antifluorite Rb2O by HSE06 hybrid DFT => magnetic moment per atom 0.00 μB/atom
Au2CdBi [P-6m2] by r2SCAN meta-GGA => heat of formation -0.11 eV per atom
V4Si4O13 [P-1] by r2SCAN+U => compression modulus 126 GPa
Ca2CrO4 [Pnma] by r2SCAN+U => cell volume per atom 14.4 Å³ per atom
Sr2Ti3O8 [C2/m] by HSE06 hybrid DFT => calculated Eg^dir 4.71 eV, calculated density 4.31 g/cm³, energy relative to competing phases 29 meV per atom
(0001) TaMn3 surface [P3m1] by RPBE => ΔE_O (RPBE) -1.64 eV, ΔE_N (RPBE) -1.46 eV, RPBE adsorption energy difference E_ads(N) − E_ads(O) 0.177 eV
ZnGa5O8 [F-43m] by r2SCAN meta-GGA => rigidity modulus 71 GPa, modulus of elasticity 189 GPa
TlBC4N4 [I41/a], gap: G0W0, wavelength: 589, thickness: 500 by r2SCAN+rVV10 with independent particles and G0W0's gap => polarization-dependent absorption edge shift 0.09 eV, abs. coeff. (589 nm) 0.00 per μm, photovoltaic efficiency limit for an absorber thickness of 500 nm 0.0 %, IPA optical dielectric constant 2.71, Abbe number Vd 55.5
YMnW2O8 [P2] by r2SCAN+U => compression modulus 146 GPa
Nb11Ga4 [P2/m], (10-1) surface by r2SCAN meta-GGA (remark: on the Nb3Ga side of (10−1), next to Nb) => energy barrier for H2 dissociation from the molecularly adsorbed state (r²SCAN) 0.00 eV, r2SCAN energy of H2 fragments coadsorbed on neighboring sites -1.64 eV
ScTa4C4 [I4/m] by r2SCAN meta-GGA => compression modulus 246 GPa
(210) Nb6RuZn surface [Pm-3] by r2SCAN meta-GGA => E_surf 2.53 J m⁻²